DFT results

| Crystal | Symmetry | System | Theory | Result |
|---|---|---|---|---|
| 1T-HfS2 | P-3m1 | interstitial As | DD-RSH-CAM | d_min(As–S), q = +1 2.64 angstrom; d_min(As–S), q = -1 2.21 angstrom |
| wurtzite cadmium(II) sulfide | - | substitutional As impurity at the Cd site | r2SCAN+rVV10 | d_min(As–S), q = +3 2.21 angstrom; displacement of As from the lattice site in charge state +3 0.01 angstrom |